Calculated properties

monoclinic SnCdK₂TeSeS₂ in Cc by r²SCANh (remark: without LO-TO splitting) -> highest phonon wavenumber at q = 0 (without LO–TO splitting) 346 1/cm